Computed values

With r²SCAN+rVV10, we obtain for 1L h-BN in contact with TiSe2 a unrelaxed work of separation of 0.265 J/m², a spacing of 3.435 Å, a work function of the contact of 5.481 eV and a change of vacuum level on adding the sheet of -0.166 eV. With r²SCAN+rVV10, we obtain for Ni3B(001)/HgCdO2(100) (remark: this method failed a lab check: work of separation) a work of separation of 2.34 J/m². Calculations on HfN on InGaP2(110) with r²SCAN yield an interface energy of 1.28 J/m². Calculations on monolayer InSe on NiSi2(111) with r²SCAN+rVV10 with HSE06 band edges (remark: this method failed a lab check: a barrier's change between two contacts, against spectra) yield an electron barrier of 0.50 eV and a hole barrier of 1.912 eV. With r²SCAN+rVV10 with HSE06 band edges, we obtain for Au(001) on SnO2(110) an electron barrier of 0.03 eV. Experiment gives Au on SnO2 a Schottky barrier for electrons of 0.98 eV (298 K, photoresponse). With r²SCAN, we obtain for interstitial Cl at the NiGe(001)/Ge(001) interface (1.03×10¹⁴ per cm²) (remark: another sort of site lies lower; the contact is strongly strained; an idealized interface; this method failed its lab check) a segregation energy (from the interior of Ge) of -2.48 eV, a segregation energy (from the interior of NiGe) of -3.44 eV and a partition energy (inside NiGe less inside Ge) of 0.96 eV. With r²SCAN+rVV10, we obtain for F-43m CdS(100) on Pca21 PtGeSe(010) a work of separation of 0.69 J/m², a shortest distance across of 2.83 Å and an interface dipole of -0.51 eV. Calculations on the interface of Ca0.5Pb0.5SnO3 with La0.5Y0.5GaO3, strained to SrTiO3 (001) with a dielectric-dependent hybrid with spin–orbit coupling yield a hole barrier from the first layer into the second of 1.154 eV, a calculated first layer's gap of 3.514 eV and a calculated second layer's gap of 5.928 eV. Calculations on RuAl(110) on a trigonal Si3N4(10-10) substrate with r²SCAN+rVV10 with HSE06 band edges (remark: this method failed a lab check: a barrier's change between two metals on one substrate) yield an electron barrier of 4.01 eV and a hole barrier of 2.14 eV. Calculations on RuO2(110) on an AlNbO4(110) substrate with r²SCAN+rVV10 with HSE06 band edges (remark: this method failed a lab check: a barrier's change between two metals on one substrate) yield an electron barrier of 2.75 eV and a hole barrier of 2.37 eV. Calculations on ThRh3(110)/Ba2BiSbO6(11-20) with r²SCAN+rVV10 yield a shortest distance across of 2.13 Å and an interface dipole of 0.07 eV. With r²SCAN with HSE06 band edges, we obtain for the PdIn/O-terminated diamond(001) contact (remark: this method failed its lab check) an electron barrier of 3.26 eV and a hole barrier of 2.04 eV. With HSE06, we obtain for H interstitial at the rough Si(001)/SiO2 interface (1.69×10¹⁴ per cm²) (remark: another sort of site lies lower; an idealized interface; this method failed its lab check) a segregation energy (from the interior of Si) of -0.71 eV and a potential step from the dopant (rise of SiO2's bands against Si's) of 0.01 eV. With r²SCAN+rVV10 with HSE06 band edges, we obtain for Pd(111) on HfSiO4(101) an electron barrier of 4.56 eV. Calculations on Fd-3m Ge(110) on F-43m InP(110) with r²SCAN+rVV10 with HSE06 band edges yield a valence offset (film less substrate) of 0.88 eV. Measurements on the interface of Ge with InP find a valence band offset of 0.64 eV (Ge's edge is the higher, photoemission). Calculations on CrBr3(0001) on InSe(0001) (P-6m2) with r²SCAN+rVV10 with HSE06 band edges yield a valence offset (film less substrate) of -1.75 eV and a conduction offset (film less substrate) of 0.15 eV. With r²SCAN+rVV10, we obtain for Bi(0001) on ZrO2(100) (polar orthorhombic hafnia structure) a spacing of 2.37 Å. Calculations on P4/mmm TiAl(001) on Pm-3m MgPd(100) with r²SCAN+rVV10 yield a work of separation of 4.16 J/m², a shortest distance across of 2.45 Å and a contact potential of 0.13 eV. With r²SCAN+rVV10, we obtain for F-43m ZnSe(110) on Pna21 MgGeN2(010) a work of separation of 0.79 J/m², a shortest distance across of 1.99 Å and an interface dipole of 0.57 eV. With r²SCAN+rVV10, we obtain for Ca(001) on MoB(112) a work of separation of 2.31 J/m², a work of adhesion (at most twice the metal's surface energy) of 1.10 J/m², a contact angle of 0 degrees and a spacing of 2.19 Å. Calculations on TeO2(101)/Ta(100) with r²SCAN+rVV10 (remark: an idealized interface; this method failed its lab check) yield an inverse interface capacitance with relaxed ions of 1.1 m²/F and an added equivalent oxide thickness with relaxed ions of 0.4 Å. Calculations on AgGaSe2(110) on Li2CN2(100) with r²SCAN+rVV10 with HSE06 band edges yield a valence offset (film less substrate) of 0.73 eV and a conduction offset (film less substrate) of -2.80 eV. Calculations on body-centered cubic W(110)/ZrCoBi(110) with r²SCAN+rVV10 yield a shortest distance across of 2.54 Å and an interface dipole of 1.76 eV. With r²SCAN+rVV10 with HSE06 band edges, we obtain for CaP(10-10) on OsP2(001) a valence offset (film less substrate) of -0.03 eV and a conduction offset (film less substrate) of -0.38 eV.